Computed values

r²SCAN+U run on CsCoFeO4 (space group P31c) finished: volumetric mass density = 4.05 g cm⁻³, formation energy with respect to competing phases = 42 meV/atom
DFT (PBE) run on NaCrS2 (space group Fd-3m) finished: volumetric mass density = 3.25 g cm⁻³, formation energy with respect to competing phases = 30 meV/atom, energy of cohesion = 3.76 eV per atom [experiment: NaCrS2 (caswellsilverite, R-3m): density 3.3 g/cm³ (calculated from cell, X-ray)]
r²SCAN+U run on NaMnO2 (space group I-42d, No. 122) finished: volumetric mass density = 3.79 g cm⁻³, formation energy with respect to competing phases = 209 meV/atom [experiment: NaMnO2 (β, Pmmn): density 4.2 g/cm³]
DFT (r2SCAN) run on CsMn2P2 (space group I4/mmm, No. 139) finished: volumetric mass density = 4.14 g cm⁻³, formation energy with respect to competing phases = -27 meV/atom, energy of cohesion = 3.46 eV per atom, density of states at the Fermi energy = 0.78 per eV per atom
DFT (r2SCAN) run on Li2FeVO4 (space group Pm, No. 6) finished: volumetric mass density = 3.51 g cm⁻³, energy of cohesion = 5.14 eV per atom
r²SCANh run on NiTa3S6 (space group P6_322, No. 182) finished: volumetric mass density = 7.58 g cm⁻³
DFT (r2SCAN) run on AcCuNb2O7 (space group P4/mmm) finished: volumetric mass density = 5.42 g cm⁻³, formation energy with respect to competing phases = 48 meV/atom, energy of cohesion = 6.45 eV per atom
r²SCAN+U run on NiMnF6 (space group Pn-3, No. 201) finished: volumetric mass density = 3.88 g cm⁻³, formation energy with respect to competing phases = 11 meV/atom
r²SCAN+rVV10 run on AuMo2S4Cl (space group Pmm2, No. 25) finished: volumetric mass density = 5.62 g cm⁻³, formation energy with respect to competing phases = 51 meV/atom, energy of cohesion = 4.47 eV per atom
r²SCAN+U run on CoAlO3 (space group R-3, No. 148) finished: volumetric mass density = 5.21 g cm⁻³, formation energy with respect to competing phases = 47 meV/atom
r²SCAN+U run on Fr2NaMnO4 (space group P2_1/m, No. 11) finished: volumetric mass density = 6.10 g cm⁻³, formation energy with respect to competing phases = -31 meV/atom
r²SCAN+rVV10 run on K2La3Te4 (space group P-3m1) finished: volumetric mass density = 4.58 g cm⁻³, energy of cohesion = 4.31 eV per atom, density of states at the Fermi energy = 0.517 per eV per atom
DFT (PBE) run on CaPbF6 (space group R-3, No. 148) finished: volumetric mass density = 3.81 g cm⁻³, formation energy with respect to competing phases = -73 meV/atom, energy of cohesion = 4.16 eV per atom
DFT (r2SCAN) run on BaSr2Zr2O7 (space group I4/mmm, No. 139) finished: volumetric mass density = 5.50 g cm⁻³, formation energy with respect to competing phases = 17 meV/atom, energy of cohesion = 6.54 eV per atom
DFT (r2SCAN) run on Ba4Sr2Bi2O11 (space group P1, No. 1) finished: volumetric mass density = 6.50 g cm⁻³, formation energy with respect to competing phases = -9 meV/atom, energy of cohesion = 4.82 eV per atom
r²SCAN+U run on Li5Fe2O8 (space group P2, No. 3) finished: volumetric mass density = 3.40 g cm⁻³